When 4H-NbSe2 [P-6m2] (scheme: MBD-FI, parts: layers) is calculated with HSE06 without dispersion (on r²SCAN+rVV10's structures), the exfoliation energy in HSE06 without a dispersion term is -2.0 meV/Å².
We ran HSE06 without dispersion (on r²SCAN+rVV10's structures) on indium bismuthide (InBi) [P4/nmm, No. 129] (scheme: MBD-FI, parts: layers) and found that its exfoliation energy in HSE06 without a dispersion term is 19.3 meV/Å².
When Al2MgSe4 [R-3m, No. 166] (scheme: MBD-FI, parts: layers) is calculated with HSE06 without dispersion (on r²SCAN+rVV10's structures), the exfoliation energy in HSE06 without a dispersion term is -1.2 meV/Å².
We ran HSE06 without dispersion (on r²SCAN+rVV10's structures) on Ga2CoSe4 [P-3m1, No. 164] (scheme: MBD-FI, parts: layers) and found that its exfoliation energy in HSE06 without a dispersion term is -3.0 meV/Å².